monoclinic C18H10Br2Cl4N2 [P21/c] by r2SCAN+rVV10 => electrons per atom (filled shells, C 2p) 2.7, band centre from the valence band top (filled shells, C 2p) -5.62 eV, electrons per atom (filled shells, H 1s) 0.6, band centre from the valence band top (filled shells, H 1s) -6.68 eV, electrons per atom (filled shells, N 2p) 3.7, band centre from the valence band top (filled shells, N 2p) -6.20 eV
LaCu2Al9 [I41/amd] by r2SCAN => electrons per atom (filled shells, La 5d) 2.3, band centre from the Fermi level (filled shells, La 5d) -2.69 eV, electrons per atom (filled shells, La 4f) 0.2, band centre from the Fermi level (filled shells, La 4f) -1.19 eV, electrons per atom (filled shells, Cu 3d) 9.7, band centre from the Fermi level (filled shells, Cu 3d) -4.30 eV